Q: What does DD-RSH-CAM give for the N(O) defect in monoclinic Al4 O15 Sc2 Sr6 (C2) (4c site (0.24, 0.3, 0.23))?
A: The (+/0) donor level above the valence band is 2.59 eV, the (+/0) donor level below the conduction band is 4.86 eV, the (0/-) acceptor level above the valence band is 3.79 eV and the (0/-) acceptor level below the conduction band is 3.67 eV.

Task: estimate the r2SCAN with HSE06 band edges result for the V(O) defect in monoclinic La2 O4 (C2/m) (4i site, fractional coordinates 0.15, 0, 0.86, in equilibrium with the competing phases the host would decompose into) (remark: further charges may be stable).
Answer: defect formation energy at the valence band maximum (q = 0) 0.28 eV, defect formation energy at the valence band maximum (q = -1) 2.47 eV and defect formation energy at the valence band maximum (q = -2) 4.71 eV

Q: What does r2SCAN+rVV10 give for tetragonal Ba1 Ga1 Rh1 (P4/nmm)?
A: The heat of formation is -0.64 eV atom⁻¹.

Task: estimate the DFT (r2SCAN) result for the (110) surface of HfFeRhGa (F-43m) (ending in HfFeRhGa over HfFeRhGa).
Answer: surface energy σ 1.96 J/m²

Q: What does r2SCAN with HSE06 band edges give for the C(P) defect in monoclinic Ge3 Na2 P3 (C2/m) (4i, frac. coords. 0.37 0 0.44, growth conditions minimizing the defect's E_form) (remark: further charges may be stable)?
A: The defect formation energy at the valence band maximum (q = -1) is 2.93 eV.

Q: What does DFT (r2SCAN) give for a random alloy of Fe0.5Pd1.5MnAl (I4/mmm)?
A: The alloy formation energy relative to the end members is 40.3 meV per atom, the enthalpic interaction parameter is 0.429 eV per shared site, the density is 7.93 g cm⁻³ and the relative volume deviation from Vegard's law is -0.9 %.

Q: What does DFT (r2SCAN) give for the (010) surface of monoclinic Cu2 Na2 S4 Zr1 (C2/m) (outermost layer Cu2 Na2 S4 Zr1, subsurface Cu2 Na2 S4 Zr1, from the bulk band edges)?
A: The conduction band minimum below the vacuum level is 3.57 eV.

Q: What does DFT (r2SCAN) give for the (001) surface of orthorhombic barium digermanate (Cmce) (outermost layer Ba, subsurface 2 O)?
A: The directionally averaged tensile surface stress is 0.3 N/m.

Q: What does DFT (r2SCAN) give for the Cl(C) defect in 4H-carborundum?
A: The (3+/2+) triple donor level above the valence band is 1.32 eV, the (2+/+) double donor level above the valence band is 1.77 eV, the (+/0) donor level above the valence band is 2.04 eV and the (0/-) acceptor level above the valence band is 2.40 eV.

Q: What does r2SCAN+rVV10 give for the (100) surface of elpasolite Cs₂KTbCl₆ (outermost layer half a plane of Cs, subsurface Cl, from the bulk band edges) (remark: 4f levels left out)?
A: The conduction band minimum below the vacuum level is 0.69 eV.

Task: estimate the hybrid DFT (HSE06) result for the F(O) defect in cuspidine (Ca₄Si₂O₇F₂) (4e (0.3, 0.54, 0.84)).
Answer: (+/-) transition level above the valence band 5.14 eV and (+/-) transition level below the conduction band 1.32 eV

Task: estimate the r2SCAN+rVV10 with HSE06 band edges result for the Sn(In) defect in monoclinic Bi1 In3 Te6 (P2₁/m) (site 2e, (x, y, z) = (0.46, 0.25, 0.66), μ limit with the lowest defect E_form) (remark: further charges may be stable).
Answer: defect formation energy at the valence band maximum (q = -1) 0.11 eV